DFT results

compound & theory & remark & Rh–C distance in the transition state, breaking bond [Å] & magnitude of the imaginary vibrational wavenumber at the saddle point, slab kept rigid [1/cm] & total net Bader charge of the adsorbed species in the TS geometry [e] & ZPVE correction to the forward barrier height [eV] \\
\hline
reaction RhCp(CO)2* → RhCp(CO)* + CO* on Rh(111) & rev-vdW-DF2 & it probably has a faster way to split & 2.53 & 106 & -0.03 & -0.01 \\